Simulation summary

Q: What does B3LYP-D4/C-PCM give for the first TS of the aqueous Si(NH2)3-NHSi(CH3)3 + H3PO4 reaction (Si-N bond breaking, cluster model of SiCN) (3 further explicit waters, etchant at 1 mol/L, associative path; at this point: Si-O forms)?
A: The distance between the central Si and the leaving N is 1.726 Å, the imaginary-mode frequency νi (magnitude) is 108 cm-1, the bond-forming Si–O distance is 2.387 Å and the ∠(incoming group···central atom–leaving group) is 84 degrees.

Task: estimate the DFT-r2SCAN result for a Si dangling bond (backed by two N and one O) with added Br near the interface of SiO2 on Si3N4 (z = 0.7 Å into amorphous Si3N4, with z = 0 at interface 2) (remark: one site in one model; shallow levels aren't counted; a lower structure may be missing).
Answer: stable charge state q for any EF in the a-Si3N4 gap 0.00 e

Task: estimate the r2SCAN molecular dynamics result for the recoil ejection of Cl from the surface of surface obtained by adding 3.6 Cl atoms per nm² to bare Mo(110) (one trajectory with 4.735 eV imparted along the outward normal to the topmost atom, Cl, held to the surface by 3 Cl-Mo bonds, 0.84 nm² surface cell at 0 K).
Answer: ΔE_pot(t = 10.29 fs) 0.62 eV, ΔE_pot(t = 22.45 fs) 1.67 eV, ΔE_pot(t = 36.83 fs) 2.56 eV, ΔE_pot(t = 51.08 fs) 3.13 eV, ΔE_pot(t = 71.48 fs) 3.59 eV and ΔE_pot(t = 95.55 fs) 3.85 eV

Q: What does DFT-r2SCAN give for InP (F-43m, no. 216) (under (001)[110] shear, all other stress components relaxed)?
A: The deformation energy (21% strain in shear) is 153.3 meV per atom, the deformation energy (24.5% strain in shear) is 203.4 meV per atom, the deformation energy (28% strain in shear) is 257.8 meV per atom, the deformation energy (31.5% strain in shear) is 314.3 meV per atom, the deformation energy (35% strain in shear) is 370.7 meV per atom and the deformation energy (38.5% strain in shear) is 429.3 meV per atom.

Task: estimate the DFT-r2SCAN result for an O atom (bonded to 1 In and 3 Zn; 3.81 Å from the defect) at an O vacancy holding one H (charge -1; as H on metal; the missing O was bonded to 2 In and 2 Zn; nearest metals In at 2.2 Å, In at 2.2 Å, Zn at 2.5 Å, Zn at 2.9 Å and Zn at 3.0 Å) in non-crystalline In–Ga–Zn oxide with [In]:[Ga]:[Zn] = 2:1:2 (remark: such values missed their lab check; a learned potential made the glass; it may ionize in a larger cell; metals trap two of the electrons, and in HSE06 such forms are almost never as stable as charge +1; includes a lasting rearrangement of the glass).
Answer: C_Q(¹⁷O) 1.30 MHz and quadrupole asymmetry parameter η 0.11

Task: estimate the ωB97M-V/SMD//B3LYP-D4 result for H3O⁺-mediated Si–C bond hydrolysis in SiF3–CH3 (low-k SiCOH cluster model) in aqueous solution (1 further explicit water, etchant at 1 mol/L, an alternative to the lowest path found, direct path with no adduct) (remark: this method missed its lab check; a structure keeps a stray imaginary mode; with so few waters the separated reactants lie too high, so the etchant seems too reactive).
Answer: Δ‡G at 25 °C (greatest increase from the reactants or any preceding local minimum) 203.0 kJ mol⁻¹

Q: What does PBE0-D3(BJ)//ωB97X-D3(BJ) give for the gas-phase dissociation YOBr → YBr + O (remark: not checked against measurements)?
A: The bond cleavage energy at 0 K is 6.76 eV.

Q: What does LC-ωPBE-D3(BJ)/SMD//B3LYP-D4 give for F⁻ attack on a GeH2(OH)-SiH3 cluster representing SiGe with Ge–Si bond rupture in aqueous medium (associative pathway, 3 additional explicit waters, etchant concentration 1 mol/L) (remark: this method missed its lab check; ωB97M-V's barriers for Ge and SiGe are far above those from measured etch rates)?
A: The Δ‡G at 25 °C (greatest increase from the reactants or any preceding local minimum) is 155.1 kJ mol⁻¹ and the log10(k_Eyring/s⁻¹) per bond at 25 °C with 1 mol/L etchant is -14.4.

Q: What does ωB97M-V/SMD//B3LYP-D4 give for the first transition state in the aqueous cleavage of the Ge-Ge bond of Ge(OH)3-GeH3 (a cluster model of germanium) by HF2⁻ (3 further explicit waters, etchant at 1 mol/L, associative path; at this point: Ge-F forms)?
A: The Wiberg bond index of the Ge–Ge bond to the leaving group is 0.91, the IAO charge on the central Ge atom is 1.34 e, the IAO partial charge of the leaving germanium atom is 0.28 e and the Wiberg bond order (WBO) of the forming germanium–fluorine bond is 0.10.

Q: What does r2SCAN+rVV10 give for a surface O atom (bonded to 2 H and Zn; donating an H bond to O, donating an H bond to S; 0.6 Å above the adsorbate-free surface's top heavy atom) beside reacted H2S (split into SH (on Zn) and H (on O)) on hydroxylated w-ZnO(0001) with a bridging OH coverage of 5.6 nm⁻² (adsorbed at a surface density of 0.92 × 10¹⁴ per cm²) (remark: the slab has an unscreened polarization field; other products may be lower)?
A: The shortest O–H bond length is 0.99 Å, the maximum O–H bond length is 1.00 Å, the internuclear distance of the oxygen-zinc bond is 2.05 Å, the length of the hydrogen bond donated to oxygen, measured between H and the acceptor is 1.66 Å and the length of the hydrogen bond donated to sulfur, measured between H and the acceptor is 2.26 Å.

Task: estimate the B2GP-PLYP-D3(BJ)//ωB97X-D3(BJ) result for O atom loss from gaseous ZrO2 to form ZrO (remark: not checked against measurements; a ground state's spin is unsure).
Answer: bond cleavage energy at 0 K 6.52 eV

Task: estimate the rev-vdW-DF2 result for C2H4 adsorbed on Co/Si-terminated CoSi(100) precovered with 15.4 Si per nm² (1.17 nm² cell) (remark: this method missed its lab check on clean surfaces; the surface itself rearranges).
Answer: chemisorption or physisorption energy (negative if bound) -1.79 eV and change in adsorption energy relative to the clean surface (positive = weaker binding) -0.47 eV